1. NaPr2(SO4)2F3 (C2/c): r2SCAN meta-GGA electron occupation of the 2p subshell per fluorine atom 5.6, F 2p-band center vs. VBM (occupied states) -2.54 eV
2. cesium silver uranium selenide (Cs2Ag2USe4) (C2/m): r²SCAN+rVV10 electron occupation of the 5p subshell per cesium atom 6.0, Cs 5p-band center vs. VBM (occupied states) -9.10 eV, electron occupation of the 4d subshell per silver atom 9.8, Ag 4d-band center vs. VBM (occupied states) -4.15 eV, electron occupation of the 6d subshell per uranium atom 2.4, electron occupation of the 5f subshell per uranium atom 2.9